First-principles data

A neutral Ba interstitial in Li4Ba3Bi4 in C2/m (33-atom cell, from the pure elements) was studied in GGA-PBEsol, where its E$_f$ equals 0.79 eV.
A neutral interstitial H atom (H$_\text{i}$) in trigonal Pt$_4$SSe$_7$ in P3m1 (cell size N$_{atoms}$ = 36) was studied in HSE06+D3(BJ), where its density of states within about 0.4 eV of the Fermi energy equals 0.116 states/eV per atom.
Within PET-OMAD-S (machine-learned potential), a Si atom occupying a Ga lattice site (Si$_\text{Ga}$) in tetragonal Sc$_2$ZrGa$_2$ in P4/mbm (site fraction 1/12) is found to have a ΔE$_{sub}$ of -0.68 eV.
The (0 1 0) surface plane of monoclinic AcLaS$_4$ in Cm (film thickness 10.3 Å) was studied in PET-OMat-S (machine-learned potential), where its surface energy σ equals 0.49 J/m².
Within SOGGA, Fe6ZrGe4 in R-3m (remark: not the ground state; doubtful: it includes the strain energy of another functional's geometry) is found to have a formation energy of -0.30 eV/atom.
A neutral O-site vacancy (V$_\text{O}$) (site 3 of 3) in orthorhombic CaMg$_3$O$_4$ in Pmmm (pure-element reservoirs, 32-atom supercell) was studied in GGA-PBEsol, where its E$_f$ equals 6.64 eV.
Within r²SCAN+rVV10, a Pt atom occupying a Sn lattice site (Pt$_\text{Sn}$) in rhombohedral SnSb$_2$Te$_4$ in R$\bar{3}$m (site fraction 1/4) is found to have a lattice constant a of 4.291 Å, a unit-cell parameter c of 41.10 Å, an average distance from the dopant site to its 6 nearest neighbors of 2.833 Å and a relative change in mean atomic volume of -4.192 %.
The (1 1 0) surface plane of cubic IrCoCuAl in F$\bar{4}$3m (film thickness 4.1 Å) was studied in vdW-DF, where its density of states within about 0.2 eV of the Fermi energy equals 1.319 states/eV per atom, its degree of spin polarisation around E$_F$ equals -66.01 % and its largest atomic spin magnetic moment equals 1.632 Bohr magnetons.
A Mo atom occupying a Ta lattice site (Mo$_\text{Ta}$) (site 2 of 7) in orthorhombic Ta$_{15}$Nb in Cmmm (site fraction 1/45) was studied in vdW-DF2 (remark: doubtful: it includes the strain energy of another functional's geometry), where its ΔE$_{sub}$ equals -0.30 eV.
Within PET-OMAD-S+D3(BJ) (machine-learned potential), monoclinic In$_2$AlGa$_3$Se$_6$ in Cm is found to have a bulk elastic modulus of 33 GPa.
Ti4C2SnPb in P2/m was studied in r²SCAN, where its average nearest-neighbor distance around Sn (CN = 12) equals 3.112 Å and its average nearest-neighbor distance around Pb (CN = 12) equals 3.116 Å.
Ag substituting for Rh in YRhBi2 in C2/m (1 in 8) was studied in r²SCAN+SOC (remark: doubtful: the cells may differ in a second way, such as a distortion that only some of them made, so their differences needn't come from the stated change), where its density of states within about 0.4 eV of the Fermi energy equals 0.522 states/eV per atom.